DFT results

Compound & Symmetry & Theory & Remark & Result & experiment \\
\hline
As1 Cd2 P3 & C2 & PET-OMAD-S (machine-learned potential) & - & shear modulus (Hill average) 24.69 GPa; Young's modulus (Hill average) 63.18 GPa; highest zone-centre vibration of the computed cell 442.6 cm⁻¹; energy of mixing from CdAs2 and CdP2 in the I4122 structure 10.03 meV/atom; Poisson's ratio (Hill average) 0.280; longitudinal speed of sound in a polycrystal 4.082 km/s & - \\
Mo1 Nb4 Ta1 W8 & Amm2 & PET-OMat-S (machine-learned potential) & - & shear modulus (Hill average) 88.57 GPa; Young's modulus (Hill average) 237.2 GPa; highest zone-centre vibration of the computed cell 276.6 cm⁻¹; energy of mixing from Nb2W4Mo and Nb2W4Ta in the Fmm2 structure -15.46 meV/atom; Poisson's ratio (Hill average) 0.339; longitudinal speed of sound in a polycrystal 4.931 km/s & - \\
Mo4 Sc1 Ta1 & F$\bar{4}$3m & SevenNet-l3i5 (machine-learned potential) & - & shear modulus (Hill average) 31.70 GPa; Young's modulus (Hill average) 91.00 GPa; elastic constant C11 262.5 GPa; elastic constant C12 220.6 GPa; elastic constant C44 41.81 GPa & - \\
Al2NP & R3m & PET-OMat-S (machine-learned potential) & - & shear modulus (Hill average) 60.15 GPa; Young's modulus (Hill average) 152.6 GPa; elastic constant C11 183.0 GPa; elastic constant C12 52.02 GPa; elastic constant C13 69.39 GPa; elastic constant C33 261.9 GPa & - \\
Cd2SSe & Pmn21 & PET-OMAD-S (machine-learned potential) & - & shear modulus (Hill average) 15.21 GPa; Young's modulus (Hill average) 41.78 GPa; Poisson's ratio (Hill average) 0.373; longitudinal speed of sound in a polycrystal 3.774 km/s; transverse speed of sound in a polycrystal 1.696 km/s; elastic Debye temperature 191.3 K & - \\
Ge2 S1 Se2 Sn2 Te1 & Pm & r2SCAN+rVV10 & - & shear modulus (Hill average) 20.17 GPa; Young's modulus (Hill average) 49.16 GPa; highest zone-centre vibration of the computed cell 297.9 cm⁻¹; energy of mixing from SnGeSeTe and SnGeSeS in the Pm structure 25.06 meV/atom; Poisson's ratio (Hill average) 0.218 & - \\
rock-salt BaSe & Fm-3m & PET-OMat-S (machine-learned potential) & - & shear modulus (Hill average) 20.70 GPa; Young's modulus (Hill average) 51.95 GPa; elastic constant C11 78.62 GPa; elastic constant C12 13.63 GPa; elastic constant C44 15.18 GPa; Poisson's ratio (Hill average) 0.255 & - \\
Al1 B6 In1 P4 Sb4 & Cm & PET-OMat-S (machine-learned potential) & - & shear modulus (Hill average) 37.83 GPa; Young's modulus (Hill average) 96.53 GPa; highest zone-centre vibration of the computed cell 786.3 cm⁻¹; energy of mixing from InB3P2Sb2 and AlB3P2Sb2 in the Pm structure 4.809 meV/atom & - \\
zinc-blende gallium antimonide & F$\bar{4}$3m & rev-vdW-DF2 & doubtful & shear modulus (Hill average) 24.58 GPa; Young's modulus (Hill average) 62.18 GPa; elastic constant C11 68.55 GPa; elastic constant C12 31.79 GPa; elastic constant C44 29.87 GPa; Poisson's ratio (Hill average) 0.265 & shear modulus 35.4 GPa (zincblende, isotropic polycrystal average), Young's modulus 85 GPa (polycrystal, 298 K), C11 88.34 GPa (single crystal, 300 K), C12 40.4 GPa (ZnS type, single crystal, adiabatic), C44 43.22 GPa (cubic), Poisson's ratio 0.31 (zincblende) \\
GeSiP2 & Cm & MACE-MPA-0+D3(BJ) (machine-learned potential) & - & shear modulus (Hill average) 26.96 GPa; Young's modulus (Hill average) 67.06 GPa & - \\
L12 PdPt$_3$ & - & DFT (PBEsol) & - & shear modulus (Hill average) 71.93 GPa; Young's modulus (Hill average) 198.2 GPa; highest zone-centre vibration of the computed cell 210.6 cm⁻¹; Drude plasma energy (mean over directions) 7.801 eV; resistivity times mean free path, ρλ (mean over directions) 4.050 10⁻¹⁶ Ω m²; Poisson's ratio (Hill average) 0.378 & - \\
Al4 Cd2 S3 Se5 & Cm & PET-MAD-S 1.6 (machine-learned potential) & - & shear modulus (Hill average) 30.65 GPa; Young's modulus (Hill average) 81.25 GPa; highest zone-centre vibration of the computed cell 394.5 cm⁻¹; energy of mixing from CdAl2S4 and CdAl2Se4 in the I41/amd structure 12.31 meV/atom; Poisson's ratio (Hill average) 0.325; longitudinal speed of sound in a polycrystal 5.108 km/s & - \\
Al4 As5 Ga3 P2 & Cm & DFT (PBEsol) & - & shear modulus (Hill average) 42.99 GPa; Young's modulus (Hill average) 108.3 GPa; Poisson's ratio (Hill average) 0.260; Vickers hardness (empirical estimate) 6.492 GPa & - \\
I4 Pb1 Sn1 & R$\bar{3}$m & PET-OMat-S+D3(BJ) (machine-learned potential) & - & shear modulus (Hill average) 6.26 GPa; Young's modulus (Hill average) 16.22 GPa; elastic constant C11 24.37 GPa; elastic constant C12 9.91 GPa; elastic constant C13 8.38 GPa; elastic constant C33 17.97 GPa & - \\
Cd3 Se2 Te2 Zn1 & Cmm2 & Stillinger-Weber (force field) & - & shear modulus (Hill average) 25.10 GPa; Young's modulus (Hill average) 64.80 GPa; highest zone-centre vibration of the computed cell 286.5 cm⁻¹; energy of mixing from Cd3ZnTe4 and Cd3ZnSe4 in the P-43m structure 14.93 meV/atom; Poisson's ratio (Hill average) 0.290; longitudinal speed of sound in a polycrystal 3.838 km/s & - \\
Bi1 Fe1 Mn1 O6 Ru1 & R3 & CHGNet 0.3.0 (machine-learned potential) & not the ground state & shear modulus (Hill average) 33.32 GPa; Young's modulus (Hill average) 90.88 GPa; elastic constant C11 180.8 GPa; elastic constant C12 111.5 GPa; elastic constant C13 84.51 GPa; elastic constant C33 119.0 GPa & - \\